First-principles data

Compound & Symmetry & Case & Theory & Remark & Result \\
\hline
FeB-type ZrGe & - & (210) surface plane, slab: large & RPBE & - & ΔE_O (RPBE) -0.76 eV \\
LiCa2Pd3 & R-3m & - & r²SCAN & - & bulk modulus K 74 GPa \\
ordered ZnTe0.5Se0.5 & P-4m2 & Cu(i) & r2SCAN+rVV10 & may include the filling of a band & binding energy of a single interstitial Cu atom -2.51 eV \\
Li2NbOF5 & Cm & (010) surface, atoms: as cut, against: InP & HSE06, as a correction to r2SCAN+rVV10 & - & IP (HSE06) 8.53 eV; E_vac − EC (HSE06) 2.43 eV \\
SnTa2O6 & C2/c & - & HSE06 with spin-orbit coupling where it matters, over all directions & - & electron effective mass 2.29 m_e \\
Ag2HgSnSeS3 & Cm & - & HSE06 & - & valence-band Nv*K* at the HSE06 level 2.1; mh* in the lightest direction (HSE06) 0.29 m_e; HSE06 hole effective mass along the heaviest direction 4.64 m_e; HSE06 minimum direct VB1–VB2 splitting near the VBM 0.03 eV; assured Nv*K* for holes (HSE06) 2.1; assured DOS mass md* for holes from HSE06 1.02 m_e \\
Sc5Ti3N8 & R-3m & - & r2SCAN+rVV10 & - & formation enthalpy -2.17 eV atom⁻¹ \\
ordered ZrSe1.5S1.5 & Pm & - & r2SCAN+D4 & - & vacuum potential step across an isolated monolayer 0.13 eV \\
Ti3Si2 & P4/mbm & - & r2SCAN, from the elastic constants & - & longitudinal sound velocity vl (polycrystalline average) 8.30 km s⁻¹; polycrystalline transverse sound velocity 5.05 km s⁻¹; ΘD (elastic) 668 K \\
Ti4TaN4 & I4/m & - & r²SCAN & - & shear modulus of elasticity 161 GPa; Young modulus 402 GPa \\
Nd2CuTe4 & P2_1 & - & r²SCAN & - & volumetric mass density 6.88 g cm⁻³; energy above the convex hull of competing phases 31 meV per atom; density of states at the Fermi energy 0.07 per eV per atom \\
ScAu4 & P21/m & no spin & r²SCAN & - & mean atomic volume 17.8 A^3/atom \\
ordered MgTe0.2S0.8 & I4/mmm & - & r²SCAN & - & formation enthalpy -1.46 eV atom⁻¹ \\
ordered Hf0.2Zr0.8N & I4/m & - & r²SCAN & - & shear modulus of elasticity 158 GPa; Young modulus 396 GPa \\
FeIn7V8O28 & P1 & - & r2SCAN+U & - & mean atomic volume 13.3 A^3/atom \\
Sc2HfN3 & C2/m & - & r2SCAN+rVV10 & - & formation enthalpy -2.25 eV atom⁻¹ \\